We ran hybrid DFT (HSE06) on a (0001)-oriented Pt3Sn surface in No. 194 (d_slab = 6.9 Å) and found that its calculated energy band gap is 0.00 eV.